Calculated properties

CdMnS₂ (Cm, #8), +1% isotropic strain within the (100) plane; MACE-MPA-0 (machine-learned potential); elastic strain energy: 1.181 meV per atom; average of the two in-plane principal stresses (tension taken as positive): 0.778 GPa
Mg₃Sn₃Se₂Te₄ (C2/m, #12), +2% uniaxial strain parallel to [001]; MACE-MPA-0 (machine-learned potential); elastic strain energy: 1.503 meV per atom; uniaxial stress (tension positive): 0.838 GPa
PtAgCuAl (Pmmm, #47), +1.6% biaxial strain in (001), no Poisson relaxation; EAM (force field) (remark: doubtful: it relaxed to a cell whose proportions differ from the given one's by over 8%); elastic strain energy: 6.287 meV per atom; average of the two in-plane principal stresses (tension taken as positive): 4.033 GPa
inverse perovskite Ti₃InN, -1.2% isotropic strain within the (111) plane; PET-OMat-S+D3(BJ) (machine-learned potential); elastic strain energy: 2.649 meV per atom; average of the two in-plane principal stresses (tension taken as positive): -2.510 GPa
2H-ScCuO₂ (P6₃/mmc, #194), -0.75% uniaxial strain parallel to [0001]; DFT-PBEsol; elastic strain energy: 0.703 meV per atom; uniaxial stress (tension positive): -2.304 GPa
Ag₇Al₃ (C2/m, #12), [001]–[010] shear strain: +1.5%; SevenNet-l3i5 (machine-learned potential); elastic strain energy: 0.208 meV per atom; shear stress σ_s: 0.257 GPa
NaCaIrH6 (P4/nmm), +1.6% biaxial strain in the (001) plane; DFT-r2SCAN; elastic strain energy: 1.497 meV per atom; average of the two in-plane principal stresses (tension taken as positive): 1.558 GPa
Co3Pt4Cu5 (P3m1), +0.75% uniaxial strain along [11-20]; EAM (force field); elastic strain energy: 0.270 meV per atom; uniaxial stress (tension positive): 0.895 GPa
Ni₂In₃ (P3̄m1, #164), +1.2% uniaxial strain parallel to [0001]; DFT-r2SCAN (remark: doubtful); elastic strain energy: 1.247 meV per atom
β-InSe (P63/mmc), -2% biaxial strain in the (0001) plane; r²SCAN+D4; elastic strain energy: 6.786 meV per atom; average of the two in-plane principal stresses (tension taken as positive): -1.856 GPa
Pb₃CdSe₄ (P4/mmm, #123), -3% uniaxial strain parallel to [110]; GFN1-xTB (tight binding); elastic strain energy: 16.66 meV per atom; uniaxial stress (tension positive): -7.189 GPa
Zr3Au2In (P4/mmm), +2% uniaxial strain along [001], other dimensions held; PET-MAD-S 1.6 (machine-learned potential); elastic strain energy: 3.326 meV per atom; uniaxial stress (tension positive): 2.548 GPa
chalcopyrite AgAlS₂, +1% isotropic strain within the (100) plane; PBEsol+D3; elastic strain energy: 0.803 meV per atom; average of the two in-plane principal stresses (tension taken as positive): 0.626 GPa
Ca₃Mg₂Au₂P₄ (P3̄m1, #164), [0001]–[11̄00] shear strain: +3.6%; GAM; elastic strain energy: 2.466 meV per atom; shear stress σ_s: 1.033 GPa
La3Ni2Sn7 (Cmmm), -2.4% uniaxial strain along [010]; DFT-r2SCAN (remark: doubtful); elastic strain energy: 5.683 meV per atom
ZrCoSi (Pnma, #62), +1.5% isotropic strain within the (100) plane; PET-OMAD-S (machine-learned potential); elastic strain energy: 5.957 meV per atom; average of the two in-plane principal stresses (tension taken as positive): 4.308 GPa
Sn₄GeTe₅ (I4, #79), +1% isotropic strain within the (001) plane; DFT-PBEsol; elastic strain energy: 2.296 meV per atom; average of the two in-plane principal stresses (tension taken as positive): 1.330 GPa
NiPdAuZn₃ (I4/mmm, #139), -1.5% isotropic strain within the (110) plane; PET-OMAD-S (machine-learned potential); elastic strain energy: 3.516 meV per atom; average of the two in-plane principal stresses (tension taken as positive): -2.616 GPa
tetragonal CsAuBr3 perovskite (I4/mmm), -2.4% biaxial strain in the (001) plane; DFT-PBEsol; elastic strain energy: 7.259 meV per atom; average of the two in-plane principal stresses (tension taken as positive): -1.556 GPa; orientationally averaged effective hole mass (harmonic average): 0.133 m0
brownmillerite Sr₂In₂O₅ (Ima2, #46), -1.6% isotropic strain within the (100) plane; DFT-r2SCAN; elastic strain energy: 4.422 meV per atom; average of the two in-plane principal stresses (tension taken as positive): -2.703 GPa
CB4Cl6O (R3m), +1.5% shear strain between [0001] and [11-20]; rev-vdW-DF2; elastic strain energy: 0.062 meV per atom; shear stress σ_s: 0.062 GPa
MnCo₅Tl₆ (Cmmm, #65), +2% isotropic strain within the (001) plane; MACE-MPA-0 (machine-learned potential); elastic strain energy: 2.999 meV per atom; average of the two in-plane principal stresses (tension taken as positive): 1.416 GPa
LuFeGe₂ (Cmcm, #63), -3% isotropic strain within the (001) plane; DFT-HSE06; elastic strain energy: 6.879 meV per atom; average of the two in-plane principal stresses (tension taken as positive): -3.009 GPa
monoclinic Cu₂SiS₃ (Cc, #9), +3% isotropic strain within the (001) plane; DFT-PBEsol; elastic strain energy: 16.70 meV per atom; average of the two in-plane principal stresses (tension taken as positive): 5.045 GPa
TiRuRhAl (F4̄3m, #216), -2.4% isotropic strain within the (110) plane; MS0; elastic strain energy: 25.97 meV per atom; average of the two in-plane principal stresses (tension taken as positive): -12.77 GPa
Pb₇S₃SeTe₃ (R3m, #160), -4.5% isotropic strain within the (101̄0) plane; DFT-r2SCAN; elastic strain energy: 30.34 meV per atom; average of the two in-plane principal stresses (tension taken as positive): -3.620 GPa
VWMoMn (P4₂/mmc, #131), +0.5% uniaxial strain parallel to [001]; MACE-MPA-0 (machine-learned potential); elastic strain energy: 0.379 meV per atom; uniaxial stress (tension positive): 1.694 GPa
InAl₅N₆ (P3m1, #156), -3% biaxial strain in (0001), no Poisson relaxation; DFT-r2SCAN (remark: doubtful); elastic strain energy: 33.27 meV per atom
CsRbPtH₄ (I4̄m2, #119), +1% uniaxial strain parallel to [100]; DFT-PBEsol; elastic strain energy: 0.069 meV per atom; uniaxial stress (tension positive): 0.102 GPa
Cs2Sr2PAs (P4mm), -1.5% biaxial strain in the (001) plane; rMS-RPBEl; elastic strain energy: 2.008 meV per atom; average of the two in-plane principal stresses (tension taken as positive): -0.486 GPa
Y3Au2Ag3 (P-62m), +3% uniaxial strain along [11-20]; SevenNet-l3i5 (machine-learned potential); elastic strain energy: 3.731 meV per atom; uniaxial stress (tension positive): 1.682 GPa
Nb3Ru4In (R-3m), +1.5% biaxial strain in the (0001) plane; MACE-MPA-0 (machine-learned potential); elastic strain energy: 6.977 meV per atom; average of the two in-plane principal stresses (tension taken as positive): 4.512 GPa